DFT results

Formula; Space group; Theory; Electronic band gap at the r2SCAN0 level [eV]
rhombohedral AgFeCl6; R3; r²SCAN0; 2.49